[OFR2] B2NP (space group Pmn21): ΔE_f = -0.41 eV per atom
[r²SCAN] BaSrCa2Sb2O (space group I4mm): ΔE_f = -1.90 eV per atom
[HSE] kyawthuite (SbBiO4) (space group C2/c): ΔE_f = -1.28 eV per atom
[r²SCAN] LaPdGa6 (space group P4/mmm): ΔE_f = -0.58 eV per atom
[r²SCAN] LaCoP (space group I41md) (remark: doubtful: a missing or small moment may come from starting with too little spin, or none): ΔE_f = -0.99 eV per atom
[rev-vdW-DF2] Pd6InSn (space group Fm-3m) (remark: doubtful: it includes the strain energy of another functional's geometry): ΔE_f = -0.37 eV per atom
[HSE] PbSi2Ge (space group Cm): ΔE_f = 0.28 eV per atom
[GGA-PBEsol] Hf3Co4Zn (space group R-3m): ΔE_f = -0.36 eV per atom
[rSCAN] Sr4MgS5 (space group I4/mmm) (remark: doubtful: it includes the strain energy of another functional's geometry): ΔE_f = -2.21 eV per atom
[HSE] LiTi2Ir3 (space group P4/mmm): ΔE_f = -0.92 eV per atom
[PET-MAD-S 1.6 (machine-learned potential)] Hg6S2Te3Se (space group P1): ΔE_f = -0.21 eV per atom
[GGA-PBEsol] Co2AlGa2 (space group P-3m1): ΔE_f = -0.35 eV per atom
[WC] TaW2MoP4 (space group P-6m2) (remark: doubtful: it includes the strain energy of another functional's geometry): ΔE_f = -0.67 eV per atom
[MS0] Sn2TeS6 (space group P-31m) (remark: doubtful: it includes the strain energy of another functional's geometry): ΔE_f = -0.24 eV per atom
[HSE06+D3(BJ)] InGaSe2I2 (space group Cm): ΔE_f = -0.76 eV per atom
[RPA@r²SCAN] KAuH2 (space group R-3m): ΔE_f = -0.20 eV per atom
[PET-OMat-S (machine-learned potential)] NaScSSe (space group P3m1): ΔE_f = -1.59 eV per atom
[BEEF-vdW] SnPbSi2Te6 (space group P312): ΔE_f = -0.17 eV per atom
[optPBE-vdW] BeGePAs (space group I212121): ΔE_f = -0.25 eV per atom
[GGA-PBEsol] Au4Ge4Bi3Sb (space group P3m1): ΔE_f = 0.03 eV per atom
[SevenNet-l3i5 (machine-learned potential)] InBiS2 (space group C2/m): ΔE_f = -0.43 eV per atom
[r²SCAN+SOC] TaZrCGe (space group P-6m2): ΔE_f = -0.75 eV per atom
[r²SCAN] HfZr3Ni2 (space group P4mm): ΔE_f = -0.25 eV per atom
[r²SCAN-L] Cs4KNaAt6 (space group C2/m) (remark: doubtful: it includes the strain energy of another functional's geometry): ΔE_f = -1.64 eV per atom